| Compound | Symmetry | Functional | G-modulus [GPa] | Modulus of elasticity [GPa] | Poisson's ratio | Density [g/cm³] | Inverse volume compressibility [GPa] | Ranganathan–Ostoja-Starzewski anisotropy index |
|---|---|---|---|---|---|---|---|---|
| CaScPd2 intermetallic | P4/mmm, no. 123 | r²SCAN | 31.4 | 83.2 | 0.33 | 6.27 | 79.3 | 0.04 |
| La8Ir4Ag intermetallic | C2/m, no. 12 | r²SCAN | 12.7 | 34.8 | 0.37 | 8.15 | 42.1 | 1.5 |